Simulation summary

[r2SCAN] trigonal Ti2NbO6 (P-31m), neutral vacant O site: total magnetic moment change ΔM upon vacancy formation = 2.24 Bohr magnetons
[r2SCAN] cubic Sc4FeAl3 (Im-3m): formation enthalpy = -0.35 eV/atom
[r2SCAN] cubic NaAu3Ge (Pa-3): net magnetization = 0.00 μB/atom
[r2SCAN] tetragonal ordered Zr0.75Ti0.25O2 (I-42m): formation enthalpy = -3.62 eV/atom
[r2SCAN] rhombohedral Mg3In2Se6 (R3): modulus of elasticity in shear = 15 GPa, tensile modulus = 40 GPa
[r2SCAN] tetragonal Ba2V2O5 (P4/mmm): maximum local magnetic moment = 1.27 Bohr magnetons, μ_0M = 0.00 T, modulus of the electron spin polarization P(E_F) = 0.00 %, E(lowest non-FM order) − E(FM) = -39 meV per magnetic atom
[HSE06] trigonal LaPa2O6 (P-3m1) (remark: the magnetic order is undecided): net magnetization = 0.11 μB/atom
[r2SCANh] monoclinic Y7InTa24N48 (Cm): net magnetization = 0.00 μB/atom
[DD-r2SCANH with spin-orbit coupling] Li3ScI6 (C2): DD-r2SCANH minimum direct gap minus fundamental gap = 0.15 eV
[r2SCAN] rhombohedral Sr3Al2O6 (R32), (10-11)-oriented surface: surface energy per unit area = 1.01 J/m²
[r2SCAN] triclinic Sr7Pa4MoF44 (P1): formation enthalpy = -3.64 eV/atom
[r2SCAN] SrNH (Pnma): density = 4.10 g/cm3, formation energy with respect to competing phases = -120 meV/atom, cohesive energy of the solid = 3.79 eV/atom
[r2SCAN] hexagonal Fe6Ga2B (P-62m): volume per atom = 11.6 Å^3/atom
[r2SCAN] monoclinic K2CrO3 (C2/c): volume per atom = 15.3 Å^3/atom
[r2SCAN] VNi27Si26 (Pm-3m), no spin: formation enthalpy = -0.26 eV/atom
[r2SCAN] hexagonal Zr3Pd3Al2 (P6_3/mcm): formation enthalpy = -0.74 eV/atom
[HSE06] tetragonal NbSiO4 (I4_1/a): calculated direct band gap = 3.08 eV, calculated band gap in the presence of spin-orbit coupling = 2.94 eV
[learned potential, on a structure that it relaxed and DFT didn't] A-site-ordered perovskite YCu3Fe4O12, (110)-oriented surface, slab: large: oxygen adsorption energy predicted by a machine-learning interatomic potential on a structure optimised by the potential rather than by DFT = 2.906 eV, E_ads of OOH (MLIP energy and geometry, no DFT relaxation) = 4.22 eV, machine-learning force field (MLFF) ΔE_ads(O) − ΔE_ads(OOH) after MLFF relaxation with no DFT refinement = -1.31 eV
[a learned potential, Reuss's bound at 300 K, on a structure that the potential relaxed and DFT didn't] Ag2HfTe3 (C2/m): MLFF Reuss bound on the bulk modulus at T = 300 K = 39.0 GPa
[r2SCAN] orthorhombic Pt15HfSe16 (Fmm2): modulus of elasticity in shear = 19 GPa, tensile modulus = 55 GPa
[HSE06] triclinic Rb2PbO2 (P-1): calculated direct band gap = 2.70 eV
[HSE06] Ho2SnTe (I41/amd) (remark: 4f levels left out): calculated bandgap energy = 0.00 eV
[r2SCAN] BiInS2 (P21/m), (111) surface: surface energy per unit area = 0.19 J/m²
[r2SCAN] hexagonal BaSn3 (P6_3/mmc), (0001)-oriented surface: workfunction = 3.51 eV
[r2SCAN] cubic Ca2Ir (Fm-3m), (331)-oriented surface: workfunction = 2.81 eV
[r2SCAN+rVV10] monoclinic SrCu2Sn2 (C2/m), (310)-oriented surface: workfunction = 3.67 eV
[r2SCAN] double perovskite Sr2GdRuO6: ΔG_OH* = 0.34 eV, O₂ evolution overvoltage = 0.65 V, ΔG_O* − ΔG_OH* = 1.50 eV, unsigned offset of the step free energy ΔG(OH → O) from 1.6 eV = 0.10 eV
[HSE06] Sc2Ge2O7 (Fd-3m): calculated bandgap energy = 5.60 eV
[r2SCAN] tetragonal Hf5MoSi4 (P4/m): net magnetization = 0.00 μB/atom
[OFR2] rhombohedral Hf4N3 (R3m): volume per atom = 13.1 Å^3/atom
[TDDFT on the F centre (PBE0, in an embedded cluster)] cubic Ca4Al6O12Te (I-43m): band-averaged optical absorption energy of the F centre calculated with TD-DFT = 2.42 eV, lowest F-center absorption energy (TDDFT) = 2.421 eV, F-centre absorption band splitting by time-dependent density functional theory = 0.00 eV
[r2SCAN+rVV10] CdAl5 (P6/mmm), (10-10) surface: surface energy per unit area = 0.82 J/m²